rhombohedral FeTi3S6 (R-3) by GGA-PBEsol -> calculated density 4.201 g/cm3, average nearest-neighbor distance 2.306 Å, unit-cell edge length a 5.715 Å, c-axis length 16.43 Å, mean bond length between the Fe site and its 6 nearest neighbours 2.265 Å
monoclinic CuScS2O8 (C2/m) by r²SCAN -> calculated density 2.948 g/cm3, average nearest-neighbor distance 1.550 Å, unit-cell edge length a 8.561 Å, unit-cell parameter b 5.362 Å, β angle of the conventional unit cell 102.0 degrees, mean bond length between the Cu site and its 2 nearest neighbours 1.861 Å
MoWCoAl6 (P2) by r²SCAN -> calculated density 6.394 g/cm3, average nearest-neighbor distance 2.553 Å, unit-cell edge length a 4.758 Å, unit-cell parameter b 6.616 Å, c-axis length 4.764 Å, β angle of the conventional unit cell 119.9 degrees
orthorhombic MgAg7 (Fmmm) by r²SCAN -> calculated density 9.317 g/cm3, average nearest-neighbor distance 2.888 Å, unit-cell edge length a 5.776 Å, unit-cell parameter b 8.261 Å, c-axis length 11.65 Å, mean bond length between the Mg site and its 12 nearest neighbours 2.906 Å